* (101) surface of α-cristobalite SiO<sub>2</sub> with a single-silanol density of 4.9 nm⁻², N atom (in C6H19HfN4; bonded to H, N and Hf; accepting an H bond from O) of the adsorbed product of the step O-Hf(NEtMe)3* + N2H4 → O-Hf(NEtMe)2(NHNH2)* + HNEtMe (earlier: Hf(NEtMe)4 binds at O-H and loses NEtMe as HNEtMe), at a coverage of 0.61/nm²: HSE06 ΔSCF on r2SCAN+rVV10 geometries (remark: not checked against measurements; the product may have lower forms) N 1s binding energy minus that of N bonded to 2 H and N in gaseous N<sub>2</sub>H<sub>4</sub> -1.39 eV